Simulation summary

1. silicon (Si), Cd_Si center, charge +1, spin 3/2, about Td symmetry, nucleus: Si with 4 Si at 2.33 to 2.36 Å, 3.89 Å from the atom with the most spin, mean of 12 alike: r2SCAN on HSE06 geometries (remark: the isotropic part lacks core polarization) isotropic HFCC of ²⁹Si -0.84 MHz, b(²⁹Si) (A∥ = a + 2b) -1.12 MHz